At the r2SCAN level, monoclinic CsBH₄S₄ (space group Cc, #9) shows an energy above competing phases of -14 meV/atom. According to r2SCAN, La3Cd2Al7 (space group R-3m) has an energy above competing phases of 37 meV/atom. According to r2SCAN, Be2(PO4)F (space group P21) has an energy above competing phases of 11 meV/atom. At the PBE level, monoclinic Lu₂TaW₂Si₄ (space group P2₁/c, #14) shows an energy above competing phases of -29 meV/atom. At the PBE level, orthorhombic HoAu₄ (space group Pmm2, #25) shows an energy above competing phases of 23 meV/atom. At the r²SCAN+U level, rhombohedral MnFe₂TcO₆ (space group R3, #146) shows an energy above competing phases of 21 meV/atom. According to r²SCAN+rVV10, tetragonal TiCl₂F (space group P4₂/mmc, #131) has an energy above competing phases of 39 meV/atom. At the r²SCAN+rVV10 level, (AsClF2)(AsCl2F) (space group P1) shows an energy above competing phases of 45 meV/atom. According to r2SCAN, monoclinic GaPO₄ (space group C2, #5) has an energy above competing phases of 29 meV/atom. According to PBE, Sc2TiPdPt4 (space group P4/mmm) has an energy above competing phases of 38 meV/atom. According to r2SCAN, Pt5SbTe4 (space group R3m) has an energy above competing phases of 23 meV/atom and a states at Fermi level of 0.42 per eV per atom. At the r2SCAN level, triclinic Ba₃Si₂B₆O₁₆ (space group P1̄, #2) shows an energy above competing phases of -22 meV/atom. At the r²SCAN+U+rVV10 level, orthorhombic Ca₂MoCl₆ (space group Pmma, #51) shows an energy above competing phases of 134 meV/atom. According to r2SCAN, trigonal CaAl₃GeS₅ (space group P3̄m1, #164) has an energy above competing phases of 98 meV/atom. According to r2SCAN, monoclinic NaGaH₃ (space group P2₁/c, #14) has an energy above competing phases of -2 meV/atom. According to r²SCAN+D4, monoclinic (H₂O₂)(Cl₂)₂ (space group C2, #5) has an energy above competing phases of 165 meV/atom. According to r²SCAN+U, triclinic LaCoO₃ (space group P1̄, #2) has an energy above competing phases of -30 meV/atom. According to r2SCAN, orthorhombic K₂PdAs₂ (space group Cmcm, #63) has an energy above competing phases of -75 meV/atom. At the r²SCAN+U level, tetragonal ordered W₀.₅Mo₀.₅F₃ (space group P4/mmm, #123) shows an energy above competing phases of 29 meV/atom. At the r2SCAN level, SrCaTiO4 (space group Cmcm) shows an energy above competing phases of 73 meV/atom. At the r²SCAN+rVV10 level, tetragonal Sm₃Mg₂N₅S₂ (space group P4mm, #99) shows an energy above competing phases of 38 meV/atom. At the r²SCAN+rVV10 level, tetragonal ordered Cd₀.₅Zn₀.₅BeTe₂ (space group I4̄2m, #121) shows an energy above competing phases of 40 meV/atom. According to r²SCAN+rVV10, rhombohedral CaBi₂Cl₂ (space group R3̄m, #166) has an energy above competing phases of 76 meV/atom. At the r²SCAN+rVV10 level, rhombohedral Pb₂Mg₅Se₇ (space group R3̄m, #166) shows an energy above competing phases of 40 meV/atom. According to r2SCAN, orthorhombic Cu₂O(SO₄) (space group Fddd, #70) has an energy above competing phases of 39 meV/atom. At the r2SCAN level, trigonal SrBiRuO₆ (space group P3̄1m, #162) shows an energy above competing phases of 40 meV/atom and a cohesive energy of 4.60 eV/atom. According to r2SCAN, monoclinic MnCrVS₃ (space group Cc, #9) has an energy above competing phases of 51 meV/atom. According to r²SCAN+rVV10, rhombohedral K₃As₂F₉ (space group R32, #155) has an energy above competing phases of 172 meV/atom. At the r²SCAN+U level, NaFeF4 (space group I41/a) shows an energy above competing phases of 55 meV/atom. According to r²SCAN+U, CrBO3 (space group Pnma) has an energy above competing phases of 53 meV/atom. At the PBE level, triclinic Be₂(HSO₄)₂(SO₄) (space group P1, #1) shows an energy above competing phases of 16 meV/atom. At the PBE level, tetragonal CsCuCl₂ (space group I4̄2d, #122) shows an energy above competing phases of 48 meV/atom.